| Compound | Functional | Remark | Result |
|---|---|---|---|
| tetragonal Sr3Ti2O7(001) contacted by cubic ZrIr3(100) | r²SCAN+rVV10 with HSE06 band edges | this method failed a lab check: a barrier's change between two metals on one substrate | n-type Schottky barrier 0.155 eV; p-type Schottky barrier 3.30 eV |
| orthorhombic Ca2SnO4(010) contacted by orthorhombic LaRh(010) | r²SCAN+rVV10 with HSE06 band edges | this method failed a lab check: a barrier's change between two metals on one substrate | n-type Schottky barrier 1.07 eV; p-type Schottky barrier 3.41 eV |
| Pm-3m LaMg(100) on P-3m1 CaMg2Sb2(0001) | r²SCAN+rVV10 with HSE06 band edges | this method failed a lab check: a barrier's change between two metals on one substrate | n-type Schottky barrier 0.0524 eV; p-type Schottky barrier 1.12 eV |
| YAs/Cd2SeTe(110) metal-semiconductor junction | r²SCAN with HSE06 band edges | this method failed a lab check: a barrier's change between two contacts on one III–V crystal; this method failed a lab check: a barrier's change between two nitrides or other such compounds on Si or Ge | n-type Schottky barrier -0.240 eV; p-type Schottky barrier 1.34 eV |
| NbC(100)/1L α-In2Se3 (octahedral In down) | r²SCAN+rVV10 with HSE06 band edges | the sheet didn't stay whole; this method failed a lab check: a barrier's change between two contacts, against spectra | n-type Schottky barrier -0.505 eV; p-type Schottky barrier 2.04 eV |
| rock-salt MgO(100) contacted by cubic CoGa(110) | r²SCAN+rVV10 with HSE06 band edges | this method failed a lab check: a barrier's change between two metals on one substrate | n-type Schottky barrier 3.85 eV; p-type Schottky barrier 2.84 eV |
| I4/mcm Zr2Ni(211) on Fm-3m KBr(100) | r²SCAN+rVV10 with HSE06 band edges | this method failed a lab check: a barrier's change between two metals on one substrate | n-type Schottky barrier 0.939 eV; p-type Schottky barrier 4.58 eV |
| Ta(110) on YF3(111) (β-YF3 structure) | r²SCAN+rVV10 with HSE06 band edges | - | n-type Schottky barrier 3.48 eV |